{"compound": "VSi2 (vanadium disilicide)", "space_group": "No. 180", "system": "nitrogen trapped by the vanadium vacancy, nitrogen with 4 Si in its first coordination shell", "method": "r2SCAN", "N Bader charge [e]": -2.17, "nitrogen atomic volume V from Bader partitioning [Å3]": 12.2}
{"compound": "amorphous HfO2 surface at a coverage of 6.7 OH per nm²", "system": "N atom (in C4H12HfN2; bonded to 2 C and Hf, and to Hf of the surface) of the adsorbed product of the step O-H* + O-Hf(NMe2)3* → (O)2Hf(NMe2)2* + HNMe2 (earlier: Hf(NMe2)4 binds at O-H and loses NMe2 as HNMe2), adsorbed at a surface density of 0.84 × 10¹⁴ per cm²", "method": "r²SCAN on r²SCAN+rVV10 geometries", "remark": "one small patch, and a learned potential made the glass; the product may have lower forms", "ground-state q_Bader(N) [e]": -1.31, "Bader atomic charge q(N) in the core-hole final state, hole charge counted [e]": -1.21, "extra electrons in the adsorbate's Bader volumes with the core hole relative to the ground state (overestimate of charge transfer)": 0.24}
{"compound": "BN (boron nitride)", "space_group": "No. 216", "system": "S-H pair (S(N)–H(i)), charge 0, atom: N with 4 B at 1.54 to 1.57 Å, 1.9 Å from the defect", "method": "r2SCAN", "N Bader charge q (ground state) [e]": -2.19, "change in N Bader charge relative to the perfect crystal [e]": 0.00}
{"compound": "clean β-Si3N4(0001) slab", "system": "N atom (bonded to 2 C and Hf, and to Si of the surface; one of 2 alike) of intact adsorbed HfCp(NMe2)3, adsorbed at a surface density of 0.67 × 10¹⁴ per cm²", "method": "r²SCAN on r²SCAN+rVV10 geometries", "remark": "the surface is metastable, as it has a lower form; partly dissociated, with a bond stretched by over 18%; at best metastable, as a reacted form is lower", "ground-state q_Bader(N) [e]": -1.50, "Bader atomic charge q(N) in the core-hole final state, hole charge counted [e]": -1.32, "extra electrons in the adsorbate's Bader volumes with the core hole relative to the ground state (overestimate of charge transfer)": 0.21}
{"compound": "amorphous Al2O3 surface at a coverage of 7.2 OH per nm²", "system": "N atom (bonded to 2 C and W; accepting an H bond from O) of intact adsorbed W(NtBu)2(NMe2)2, adsorbed at a surface density of 0.45 × 10¹⁴ per cm²", "method": "r²SCAN on r²SCAN+rVV10 geometries", "remark": "one small patch, and a learned potential made the glass; the surface is metastable, as it has a lower form; at best metastable, as a reacted form is lower", "ground-state q_Bader(N) [e]": -1.23, "Bader atomic charge q(N) in the core-hole final state, hole charge counted [e]": -1.17, "extra electrons in the adsorbate's Bader volumes with the core hole relative to the ground state (overestimate of charge transfer)": 0.11}
{"compound": "bare Co(0001)", "system": "N atom (bonded to H, C and N) of intact adsorbed benzotriazole, coverage 1.19 per nm²", "method": "r²SCAN on r²SCAN+rVV10 geometries", "ground-state q_Bader(N) [e]": -0.91, "Bader atomic charge q(N) in the core-hole final state, hole charge counted [e]": -1.01, "extra electrons in the adsorbate's Bader volumes with the core hole relative to the ground state (overestimate of charge transfer)": 0.87}
{"compound": "bare Ge(100), with buckled dimers (p(2×2))", "system": "N atom (in C9H17N2Zr; bonded to 2 C and Zr) of the adsorbed product of the step ZrCp(NMe2)3 → Zr(C5H5)(NMe2)2* + NMe2*, coverage 0.78 per nm²", "method": "r²SCAN on r²SCAN+rVV10 geometries", "remark": "the product may have lower forms", "ground-state q_Bader(N) [e]": -1.27, "Bader atomic charge q(N) in the core-hole final state, hole charge counted [e]": -1.21, "extra electrons in the adsorbate's Bader volumes with the core hole relative to the ground state (overestimate of charge transfer)": 0.33}
{"compound": "α-cristobalite SiO2(101) with OSiMe3 and OH coverages of 2.4 and 2.4 nm⁻²", "system": "N atom (in a molecule with no bond to the surface; bonded to 2 C) of intact adsorbed 1,2,4-triazole, adsorbed at a surface density of 0.61 × 10¹⁴ per cm²", "method": "r²SCAN on r²SCAN+rVV10 geometries", "remark": "one of several forms of this termination", "ground-state q_Bader(N) [e]": -1.27, "Bader atomic charge q(N) in the core-hole final state, hole charge counted [e]": -1.12, "extra electrons in the adsorbate's Bader volumes with the core hole relative to the ground state (overestimate of charge transfer)": 0.10}
{"compound": "AlN(10-10) fully covered with Al-NH2 and N-H groups (one NH2 per top Al, one H per top N)", "system": "surface N atom (bonded to 2 H and Al, and to Mg of the adsorbate; donating an H bond to N; level with the adsorbate-free surface's top heavy atom) beside the adsorbed product of the step N-H* + MgCp2 → N-Mg(C5H5)* + CpH, adsorbed at a surface density of 1.08 × 10¹⁴ per cm²", "method": "r²SCAN on r²SCAN+rVV10 geometries", "remark": "the product may have lower forms", "ground-state q_Bader(N) [e]": -1.65, "Bader atomic charge q(N) in the core-hole final state, hole charge counted [e]": -1.45}
{"compound": "Cl/Si(100)-(2×1) (1 ML, one Cl per dimer atom)", "system": "N atom (in C6H18AlN3; bonded to 2 C and Al, and to Si of the surface) of reacted Al(NMe2)3 (turned into C6H18AlClN3 (with Cl from the slab, on Si)), adsorbed at a surface density of 0.85 × 10¹⁴ per cm²", "method": "r²SCAN on r²SCAN+rVV10 geometries", "remark": "other products may be lower", "ground-state q_Bader(N) [e]": -1.57, "Bader atomic charge q(N) in the core-hole final state, hole charge counted [e]": -1.36, "extra electrons in the adsorbate's Bader volumes with the core hole relative to the ground state (overestimate of charge transfer)": 0.22}